DFT results

* zinc-blende gallium phosphide (space group F$\bar{4}$3m, No. 216), vacancy–S defect pair (V$_\text{Ga}$–S$_\text{P}$), charge 0, spin 1, about C3v symmetry, nucleus: Ga with 4 P at 2.36 to 2.38 Å, 2.36 Å from the atom with the most spin, mean of 6 alike: DD-PBE0 on HSE06 geometries (remark: rough, as it's sensitive to the k-mesh; the isotropic part lacks core polarization) isotropic hyperfine parameter a(⁶⁹Ga) -7.77 MHz, dipolar hyperfine coupling T(⁶⁹Ga) (A∥ = A$_{iso}$ + 2T) 3.13 MHz
* β-gallium oxide, Mg–F defect pair (Mg$_\text{Ga}$–F$_\text{O}$), charge +1, spin 1/2, on the O site with 3 Ga at a mean 1.91 Å and the Ga site with 6 O at a mean 2.00 Å, about C1 symmetry, nucleus: Ga with 4 O at 1.80 to 1.92 Å, 1.92 Å from the atom with the most spin: r²SCAN on HSE06 geometries (remark: the isotropic part lacks core polarization; in a test radical the isotropic part was over 25% off the all-electron value) isotropic hyperfine parameter a(⁶⁹Ga) -76.7 MHz, dipolar hyperfine coupling T(⁶⁹Ga) (A∥ = A$_{iso}$ + 2T) 2.00 MHz